Simulation summary

crystal  space group  theory  net moment [μB per atom]
ReGa₃  Pnma, orthorhombic  r²SCAN  0.0
Nb₆GeAs  Pm3̄, cubic  r²SCAN  0.0